clean c-TaN(100) with a distorted structure, surface Ta atom (bonded to 5 N, and to F of the adsorbate; 0.5 Å below the adsorbate-free surface's top heavy atom; one of 2 alike) beside reacted NF3 (split into N (on Ta) and 3 × F (on Ta)), coverage 0.65 per nm²; PBEsol ΔSCF on r2SCAN+rVV10 geometries (remark: its lab check passed, but had no case like this; the thin slab distorts; the surface is metastable, as it has a lower form; the slab is probably too thin, so it may be 0.4 eV off; its calibration, in a metal, may not carry over; other products may be lower); BE(Ta 4f7/2) relative to the Fermi edge with single-line experimental calibration 24.06 eV
amorphous InGaZnO4 of low density (4.75 g/cm³), O atom (bonded to 1 In and 2 Ga at 1.84 to 2.14 Å), defect-free, quenched sample 5; LAK on r2SCAN geometries (remark: such values missed their lab check; a learned potential made the glass); ¹⁷O quadrupole coupling C_Q (eQV_zz/h) 2.70 MHz
amorphous SiO2 with 4.1 OH per nm², (cyclopentadienyl)tris(dimethylamido)hafnium adsorbed on a full inhibitor layer of butylphosphonic acid (bound by BuPO3H2 + OH* → PC4H10O3* + H2O; 3.4 per nm²), 1.45 nm² cell, gas at 10 Pa; transition-state theory on HSE06-D3(BJ)//r2SCAN+rVV10 (remark: not checked against measurements; one patch of a glass that a learned potential made; the slab has a lower form; with estimated vibrations); log10 of the equilibrium fractional coverage by the intact molecule at 250 °C, ignoring reactions -8.9
gaseous SnH(SiH3), name: hydrido(silyl)tin; ωB97M-V without VV10//ωB97X-D3(BJ) (remark: not checked against measurements); mean electronic polarisability at zero frequency 12.2 Å3
3C-SiC [F-43m], Cu on C's site, charge +3, Cu relaxed off the site, like an interstitial beside a vacancy; DFT-PBEsol (remark: from a small supercell, whose images affect the defect strongly); Cu–C distance for the 3 nearest C atoms among the neighbors of Cu and of its initial site 2.12 Å; k$_{stretch}$(Cu–C) for the 3 nearest C neighbouring Cu or its starting site 4.0 eV/Å²; Cu–Si distance for the 3 nearest Si atoms among the neighbors of Cu and of its initial site 2.20 Å; k$_{stretch}$(Cu–Si) for the 3 nearest Si neighbouring Cu or its starting site 8.5 eV/Å²; distance r(Cu–Si) to the 4th nearest Si (counting atoms neighbouring Cu or its site before relaxation) 3.44 Å; Cu–Si bond-stretching force constant (4th closest Si atom among the neighbours of Cu and of its original site) -0.5 eV/Å²
(110) face of bare molybdenum, ordered monolayer of the phosphonic acid C4H11O3P (R-PO(OH)2 → RPO3* + H2, R = butyl), 4.09 molecules per nm², 2 per cell; r2SCAN+rVV10 on rev-vdW-DF2 geometries (remark: not checked against measurements); monolayer formation energy per molecule from the uncoated substrate and the vapor (negative values favorable) -3.70 eV; substrate workfunction (WF) before SAM deposition 4.77 eV
the gas-phase reaction CH3C(O)OH + cyclo[CH2SiH2CH2SiH2] → CH3SiH2CH2SiH2OC(CH3)O, second reactant: a molecular model of a carbosilane ring of two Si; surface modeled: a low-k organosilicate; transition-state theory with Eckart tunneling on ωB97M-V//ωB97X-D3(BJ) (remark: not checked against measurements); log₁₀ of the rate coefficient in cm³ molecule⁻¹ s⁻¹ at 100 °C in the high-pressure limit -28.9; log₁₀ of the rate coefficient in cm³ molecule⁻¹ s⁻¹ at 200 °C in the high-pressure limit -26.1; log₁₀ of the rate coefficient in cm³ molecule⁻¹ s⁻¹ at 300 °C in the high-pressure limit -24.2; log₁₀ of the rate coefficient in cm³ molecule⁻¹ s⁻¹ at 400 °C in the high-pressure limit -22.8
bare Ru(0001), surface Ru atom (bonded to 9 Ru, and to C of the adsorbate; level with the adsorbate-free surface's top heavy atom; one of 3 alike) beside intact adsorbed aniline, coverage 0.99 per nm²; PBEsol ΔSCF on r2SCAN+rVV10 geometries (remark: its lab check passed, but had no case like this); BE(Ru 3d5/2) relative to the Fermi edge with single-line experimental calibration 279.77 eV; Ru 3d5/2 binding energy shift relative to the substrate peak -0.23 eV
an isolated pair of neutral He and Au atoms, lowest electronic state found; scalar-relativistic r2SCAN; HOMO energy at 0.8 Å -3.68 eV; HOMO energy at 0.9 Å -3.87 eV; HOMO energy at 1 Å -4.11 eV; HOMO energy at 1.1 Å -4.38 eV; HOMO energy at 1.2 Å -4.67 eV; HOMO energy at 1.3 Å -4.93 eV
chlorine substituting for oxygen in amorphous indium zinc oxide with In:Zn = 1:2, at an O site originally bonded to Zn at 1.87 Å, Zn at 1.89 Å, In at 2.13 Å, Fermi level at the conduction band minimum, against ½Cl2 and ½O2; DFT-HSE06 (remark: a learned potential made the glass; not checked against measurements; one site in one model); formation energy in charge state +1 0.66 eV
fluorinated m-HfO$_2$($\bar{1}$11) at a coverage of 18.3 F atoms nm⁻², surface Hf atom (bonded to 4 O and 4 F; 2.4 Å below the adsorbate-free surface's top heavy atom) beside reacted AlMe3 (split into CH3Al (on F) and C2H6 (with no bond to the surface)), coverage 0.76 per nm²; HSE06 ΔSCF on r2SCAN+rVV10 geometries (remark: its lab check passed, but had no case like this; the surface is metastable, as it has a lower form; other products may be lower; less sure, as electrons probably drifted into a level that the hole pulls down; less sure for a transition metal in a compound); Hf 4f7/2 binding energy shift relative to the substrate peak -1.01 eV
gas-phase dissociation TiCpCl3⁻ → TiCpCl2 + Cl⁻; ωB97M-V//ωB97X-D3(BJ) (remark: not checked against measurements); E$_{diss}$ at 0 K 2.22 eV
reaction of adsorbed AlCl with adsorbed H to form adsorbed Al and adsorbed HCl on Al-terminated Al$_3$Ta(110); harmonic transition-state theory on rev-vdW-DF2 (remark: this method missed its lab check on barriers; probably too high; only an estimate, as no saddle converged); log10 of the forward rate constant in s⁻¹ at 200 °C, per site at unit coverages 2.7; log10 of the forward rate constant in s⁻¹ at 300 °C, per site at unit coverages 4.8; log10 of the forward rate constant in s⁻¹ at 400 °C, per site at unit coverages 6.4; log10 of the backward rate constant in site⁻¹ s⁻¹ at 300 °C and unit coverages 12.4
beta-Si3N4 [P63/m], Bi on Si's site; G0W0 from r2SCAN + r2SCAN relaxation energies (remark: spin-orbit coupling matters here, and is left out; a charge may not be stable; the host's gap may be too narrow; not converged with the cell's size; not checked against measurements); donor level (1+/0) above E$_v$ 2.14 eV; acceptor level (0/1−) above E$_v$ 2.11 eV
amorphous Al$_2$O$_3$ with 7.2 F/nm², ligand transfer F* + SiHCl(CH3)2 → Cl* + SiHF(CH3)2, which hands Cl to a top Al atom (originally bonded to 2 O and 2 F), 1.11 nm² cell; RPBE//r2SCAN+rVV10 (remark: r2SCAN+rVV10 missed its lab check on barriers; one patch of a glass that a learned potential made; the barrier may be largely the molecule's release from another site; the surface is metastable, as it has a lower form); intrinsic barrier from the adsorbed state 0.85 eV; saddle-point energy relative to the separated reactants 0.79 eV; energy barrier of the back reaction from the adsorbed products 0.56 eV
HF-dosed-and-adsorbed Si(100)(2×1)-H (one H atop each dimer atom, 5.1 HF taken up per nm²), 1.18 nm² cell; r2SCAN+rVV10 (remark: a rebuilt layer, which a real surface needn't reach; from a provisional projection); average ICOHP of the F-Si bonds for added F coordinated to 1 Si -8.67 eV; ICOBI bond index of the F–Si bonds, averaged over added F with Si coordination number 1 0.68
bare copper(111), reaction Ru(EtCp)2 → Ru(EtCp)* + EtCp* (Ru(EtCp)2 = bis(ethylcyclopentadienyl)ruthenium) at a full inhibitor layer of 1-octanethiol (bound by OctSH → C8H17S* + ½ H2; 6.1 per nm²), 1.48 nm² cell, gas at 10 Pa; transition-state theory on optB88-vdW//r2SCAN+rVV10 (remark: not checked against measurements; from a constrained structure, not a true saddle; the inhibitors move aside, over an unknown barrier; with estimated vibrations); log10 of the rate constant from the adsorbed state in s⁻¹ at 250 °C -110.1
Ti(N(CH3)2)2NCl adsorbed on N/Ti-terminated TiN(100); optB88-vdW//rev-vdW-DF2 (remark: the same calculation in rev-vdW-DF2 missed its lab check); E$_{form}$ (ref. Ti(s), CH$_4$(g), NH$_3$(g), HCl(g), H$_2$(g)) -2.19 eV
CrB-type ZrAl [Cmcm, no. 63], r2SCAN structure, axes a < c < b; r2SCAN + spin-orbit coupling + Boltzmann transport with a constant relaxation time (remark: the same calculation in r2SCAN missed its lab check on Hall coefficients for a constant mean free path; so anisotropic that a polycrystal's value can lie far from the mean); low-field ordinary Hall constant at 295 K for a field applied along the a direction (positive if hole-like) 11.6 ×10⁻¹⁰ m³/C; normal Hall coefficient at 295 K (low field along b, negative for n-type conduction) 0.543 ×10⁻¹⁰ m³/C; normal Hall coefficient at 295 K in a weak magnetic field parallel to c (negative for n-type conduction) 0.736 ×10⁻¹⁰ m³/C; orientationally averaged weak-field ordinary Hall coefficient at 295 K 4.29 ×10⁻¹⁰ m³/C
CoSi$_2$(111) terminating in a Si-Co-Si sandwich layer, without adsorbates, reaction H2 → H* + H*, 1.10 nm² cell; r2SCAN+rVV10; H-Si distance at the transition state (a bond that the reaction forms, shorter of two) 2.72 Å; H-Si distance at the transition state (a bond that the reaction forms, longer of two) 2.78 Å; transition-state distance of the cleaved H-H bond 0.76 Å; lower bound on ν$_{imag}$ of the transition state 453 cm^-1; ZPE(TS) − ZPE(separated reactants) 0.02 eV
the reaction cyclo[CH(SiH)CHCHCHCH]* → (Cp)* + SiH* on Ni/Si-terminated NiSi(010) (axes b < a < c); optB88-vdW//rev-vdW-DF2 (remark: not checked against measurements); reaction energy with each species adsorbed separately -0.19 eV
the first intermediate in the aqueous cleavage of the Si-N bond of Si(NH2)3-N(CH3)SiH3 (a cluster model of SiCN) by H3PO4, 3 further explicit waters, etchant at 1 mol/L, associative path; at this point: adduct; B3LYP-D4/C-PCM; d(Si–N) for the bond to the leaving group 1.734 Å; internuclear separation R(Si–O) of the new bond 1.666 Å; angle of the new bond relative to the bond to the leaving group 113 degrees
hydroxylated monoclinic ZrO$_2$($\bar{1}$11) with 4.5 bridging OH nm⁻², bis(cyclopentadienyl)dihydridomolybdenum adsorbed, 1.33 nm² cell; transition-state theory on ωB97M-V//r2SCAN+rVV10 (remark: not checked against measurements; includes a rearrangement of the surface); Arrhenius parameter E$_a$ of molecular desorption at 250 °C 1.01 eV; log10 of the molecular desorption rate constant in s⁻¹ at 150 °C 5.2; log10 of the molecular desorption rate constant in s⁻¹ at 250 °C 7.6; log10 of the molecular desorption rate constant in s⁻¹ at 350 °C 9.1; log10 of the molecular desorption rate constant in s⁻¹ at 450 °C 10.2
bare Cu(111) versus methylated amorphous SiO2 (a model of SiOCH), with 2.8 Si-CH3 and 1.4 OH per nm², initial uptake of bis(ethylcyclopentadienyl)ruthenium after the inhibitor benzenethiol (100 Pa; a full layer wherever it stays), precursor at 10 Pa; transition-state theory on rev-vdW-DF2//r2SCAN+rVV10 (no better than guessing on published processes) (remark: this method missed its lab check on sticking probabilities; first steps on ideal surfaces, not a film's selectivity; one patch of a glass that a learned potential made; the limits are for a further step that takes 1 s or no time; the slab may have a lower form; this approach missed its lab check on selectivity; uptake on Cu(111) is rough; uptake on SiOCH may be too high); lower limit of log10 of the uptake-rate ratio Cu(111)/SiOCH at 150 °C -23.7; lower limit of log10 of the uptake-rate ratio Cu(111)/SiOCH at 250 °C -17.7; upper bound for the uptake rate on Cu(111) relative to that on SiOCH, as log10, at 150 °C -7.9; upper bound for the uptake rate on Cu(111) relative to that on SiOCH, as log10, at 250 °C -7.3
interstitial-type O defect near the boundary of non-crystalline HfO$_2$ on non-crystalline In$_3$GaZn$_2$O$_8$, 2.8 Å into the amorphous HfO2 from interface 1, bonded to 3 Hf + 1 O at charge +2, bonded to 3 Hf at charge -2; DFT-HSE06 (remark: one site in one model; one charge is only metastable; the glass itself may hold the carrier; the defect moves or rebonds away from this site; a charge may be bound only by the small cell; this method missed its lab check); ε(+1/0) − E$_{VBM}$, a-HfO$_2$ 0.08 eV; CTL (+1/0) depth below the a-HfO$_2$ CBM 5.48 eV
HF-mediated Ge–Sn bond scission in the GeSn model cluster Ge(OH)$_3$-SnH$_3$ in water, 3 further explicit waters, etchant at 1 mol/L, associative path; ωB97M-V/SMD//B3LYP-D4 (remark: this method missed its lab check); activation free energy at 25 °C (largest rise from the reactants or any earlier minimum) 135.0 kJ/mol; log10 of the per-bond transition state theory rate in s⁻¹ at 25 °C in 1 M etchant -10.9; common logarithm of the per-bond second-order rate constant k$_2$ in L mol⁻¹ s⁻¹ (Eyring theory, 25 °C, infinite dilution) -10.9
amorphous In-Ga-Zn oxide (In:Ga:Zn = 4:2:3), O atom (bonded to 2 In and 1 Zn; 3.05 Å from the defect) at an O vacancy (charge 0; the missing O was bonded to 2 In and 2 Zn; nearest metals In at 2.1 Å, Zn at 2.1 Å, Zn at 2.6 Å, In at 3.2 Å and In at 3.5 Å); HSE06 on r2SCAN geometries (remark: such values missed their lab check; a learned potential made the glass; it may ionize in a larger cell; includes a lasting rearrangement of the glass); ¹⁷O quadrupole coupling C_Q (eQV_zz/h) -5.01 MHz